## BiSnSbTe4, 2D sheet, two layers, turned 180°, Te over Sb
HSE06@PBE results
calculated Eg^dir: 0.725 eV

## BiSbTe3, 2D sheet, two layers, turned 180°, Te over a deeper Te
HSEsol results
calculated Eg^dir: 0.789 eV

## WSSe, 2D sheet, two layers, parallel, Se over W
GGA-PBE results
calculated Eg^dir: 1.081 eV

## GaInSeTe, 2D sheet, two layers, turned 180°, Te over Se
r²SCAN+D3(BJ) results
calculated Eg^dir: 1.638 eV

## ordered In0.5Ga0.5S, 2D sheet, two layers, parallel, S over a hollow
HSE results
calculated Eg^dir: 2.432 eV

## Bi2Te2S, 2D sheet, two layers, turned 180°, Te over S
HSE06@PBE results
calculated Eg^dir: 1.110 eV

## MoSTe, 2D sheet, two layers, parallel, Te over S
HSE results
calculated Eg^dir: 0.807 eV

## MoS2, 2D sheet, two layers, parallel, S over S
LDA results
calculated Eg^dir: 1.770 eV

## MoSe2, 2D sheet, two layers, parallel, Se over a hollow
HSE06@PBE results
calculated Eg^dir: 2.088 eV

## ordered GaTe0.5Se0.5, 2D sheet, two layers, turned 180°, Se over a hollow
GLLB-SC results
calculated Eg^dir: 1.659 eV

## CdF2, sheet, two layers, turned 180°, F over F
PBE+D3(BJ) results
calculated Eg^dir: 3.622 eV

## BiSbSe2Te, 2D sheet, two layers, parallel, Se over Te
HSEsol results
calculated Eg^dir: 0.906 eV

## GeBi2Te4, 2D sheet
HSE06@PBE results
calculated Eg^dir: 1.475 eV

## GaInSSe, 2D sheet, two layers, parallel, Se over S
r²SCAN+D3(BJ) results
calculated Eg^dir: 1.819 eV

## ordered In0.5Ga0.5Se, 2D sheet
HSE results
calculated Eg^dir: 2.530 eV

## In2S3, 2D sheet, two layers, turned 180°, S over S
HSEsol results
calculated Eg^dir: 1.745 eV